At the r²SCAN+rVV10 level, PtIn₂GeS₅ in P1̄ shows a magnetization M of 0.00 μB/atom.
According to r²SCAN, KCu₃O₄ in C2/m has a magnetization M of 0.00 μB/atom.
According to r²SCAN, indium vanadate in P1̄ has a magnetization M of 0.00 μB/atom.
According to r²SCAN, BaTi₃Ga₅ in P6/mmm has a magnetization M of 0.41 μB/atom.
According to r²SCAN, pyrochlore indium germanate has a magnetization M of 0.00 μB/atom.
At the r²SCAN+U level, Li₆MgNiCr₆O₁₄ in R3̄ (remark: the magnetic order is undecided) shows a magnetization M of 0.07 μB/atom.
At the r²SCAN+rVV10 level, ScWAs₃ in Cmc2₁ shows a magnetization M of 0.00 μB/atom.
At the r²SCAN+U level, BaV10O17 in C2/c (remark: the magnetic order is undecided) shows a magnetization M of 0.36 μB/atom.
At the r²SCAN level, Ta₂NbO₈ in C2/m shows a magnetization M of 0.00 μB/atom.
At the r²SCAN level, VCoB8 in P21212 shows a magnetization M of 0.00 μB/atom.
At the HSE06+D3 level, C₆O₃N₆ in P2₁ shows a magnetization M of 0.00 μB/atom.
According to r²SCAN+rVV10, YRuGaSb₃ in R3m has a magnetization M of 0.00 μB/atom.
According to r²SCAN, CsFeMoO₅ in Cmc2₁ has a magnetization M of 0.00 μB/atom.
At the r²SCAN+rVV10 level, chromium monotelluride in P4/nmm shows a magnetization M of 0.00 μB/atom. In the lab, CrTe (P63/mmc) shows a saturation moment per atom of 1.25 μB.
At the r²SCAN level, Ti₂Ru₂Si in C2/m (remark: the magnetic order is undecided) shows a magnetization M of 0.00 μB/atom.
According to r²SCAN, LiBe₃O(BO₃)(CO₃) in P1 has a magnetization M of 0.00 μB/atom.
At the r²SCAN+U+rVV10 level, Cr3SbO6 in R-3 shows a magnetization M of 0.00 μB/atom.
According to r²SCAN, Mo₃BN₅ in P1 has a magnetization M of 0.01 μB/atom.
At the r²SCAN level, Zr₂TiBe₃Si₃ in P6₃/mcm shows a magnetization M of 0.00 μB/atom.
According to HSE, perovskite CaTcO₃ has a magnetization M of 0.00 μB/atom.
At the r²SCAN+rVV10 level, Mo₂SiO₇ in P1̄ shows a magnetization M of 0.00 μB/atom.
According to r²SCAN, InZr₃N₅ in Pm has a magnetization M of 0.00 μB/atom.
At the r²SCAN level, RbB₂F₇ in P1 shows a magnetization M of 0.00 μB/atom.
At the r²SCAN+U level, GaTiO₃ in Pnnm shows a magnetization M of 0.00 μB/atom.
At the r²SCAN level, Al₃MoSi₂O₁₀ in Pm shows a magnetization M of 0.00 μB/atom.
At the r²SCAN level, Li2Ru2Ge2B in I4mm shows a magnetization M of 0.00 μB/atom.
At the r²SCAN level, Mo₄Fe₄GeSi₃ in Pm shows a magnetization M of 0.00 μB/atom.
At the r²SCAN level, In₃O₂ in Cmme shows a magnetization M of 0.00 μB/atom.
At the r²SCAN level, TiMn in Pm3̄m (remark: the magnetic order is undecided) shows a magnetization M of 0.47 μB/atom.
At the r²SCAN level, NbFe₂ in Fd3̄m shows a magnetization M of 1.48 μB/atom.
At the r²SCAN+rVV10 level, MgAlPO in P2 shows a magnetization M of 0.00 μB/atom.
According to r²SCAN+rVV10, Au₄PCl in I4₁/amd has a magnetization M of 0.00 μB/atom.